Calculated properties

DFT (PBEsol) gives Sr2MnO4 [I4/mmm] (remark: not the ground state; doubtful) a density of states N(E) averaged over approximately EF ± 0.2 eV of 0.088 states/eV per atom and a near-EF spin polarization of 98.30 %.